Computed values

formula; symmetry; theory; remark; TO phonon at Γ [cm⁻¹]; expt.
rock-salt tin telluride; Fm-3m; PBE+D3; -; 35.4; zone-centre TO phonon 3.2 meV (rock salt, 4 K)
rock-salt lithium bromide; Fm-3m; r2SCAN0; -; 158; zone-centre TO phonon 170.9 cm⁻¹ (300 K)
cubic magnesium oxide; Fm-3m; PBE0; -; 393; zone-centre TO phonon 398 cm⁻¹ (table mostly at 300 K)
1T-platinum disulfide; -; r2SCAN+D4; the highest polar mode's; 328; -
monoclinic lithium trivanadate; P2_1/m; HSE06+D3; the highest polar mode's; 1107; -
rock-salt barium oxide; Fm-3m; HSE06+D3; -; 119; zone-centre TO phonon 132 cm⁻¹ (cubic)
Co3O4; Fd-3m; r2SCAN+D3; "D3 may have made this false; the highest polar mode's"; 660; -
zircon-type neodymium vanadate; -; RPBE; the highest polar mode's; 760; -
wurtzite beryllium oxide; P6_3mc; HSEsol; the highest polar mode's; 759; zone-centre TO phonon 678 cm⁻¹ (wurtzite, A1, Raman spectroscopy)
rock-salt KCl; Fm-3m; PBE0; -; 131; zone-centre TO phonon 141 cm⁻¹
monoclinic Ba2CuTeO6; C2/m; DFT (PBEsol); the highest polar mode's; 654; -
sulvanite Cu3VS4; -; HSE06 hybrid DFT; the highest polar mode's; 463; -
cubic perovskite potassium cobalt fluoride; -; revPBE+D3; the highest polar mode's; 381; -
LiNiPO4; Pnma; HSE06 hybrid DFT; the highest polar mode's; 1159; -
orthorhombic strontium bismuth niobate; Cmc2_1; DFT (PBEsol); the highest polar mode's; 869; -
wurtzite gallium nitride; P6_3mc; r2SCAN0; the highest polar mode's; 575; zone-centre TO phonon 533 cm⁻¹
B1 silver bromide; -; r2SCAN0; -; 79.0; zone-centre TO phonon 79 cm⁻¹ (NaCl type)
rock-salt europium sulfide; -; HSE06 hybrid DFT; -; 169; zone-centre TO phonon 178 cm⁻¹ (300 K)
wolframite-type manganese tungstate; -; HSEsol; the highest polar mode's; 885; -
galena (lead sulfide); -; PET-OMAD, harmonic, on a structure that the potential relaxed and DFT didn't; -; 71.4; zone-centre TO phonon 65 cm⁻¹ (cubic)
rhombohedral Bi2Te3; R-3m; BLYP; "it relaxed far from the starting structure; the highest polar mode's"; 125; -
zincochromite (zinc chromite); -; RPBE; the highest polar mode's; 550; -
xenotime yttrium phosphate; -; r2SCAN meta-GGA; the highest polar mode's; 1057; -
ferroelectric sodium nitrite; -; PBE0; the highest polar mode's; 1429; -
pyrophanite (MnTiO3); R-3; PBE+D3; "D3 may have made this false; the highest polar mode's"; 632; -
fluorite cadmium fluoride; -; BLYP; -; 185; zone-centre TO phonon 202 cm⁻¹ (fluorite, infrared-active F1u mode)
rhombohedral Sc3CrO6; R-3; HSE06 hybrid DFT; the highest polar mode's; 643; -
monoclinic zinc tungstate; -; PBE+D3; the highest polar mode's; 833; -
rock-salt calcium selenide; -; HSE06 hybrid DFT; -; 177; zone-centre TO phonon 168 cm⁻¹
tetragonal C12A7; I-4; HSEsol; the highest polar mode's; 946; -
brucite magnesium hydroxide; P-3m1; r2SCANh; the highest polar mode's; 3889; -
rock-salt sodium bromide; Fm-3m; BEEF-vdW; -; 128; zone-centre TO phonon 132.7 cm⁻¹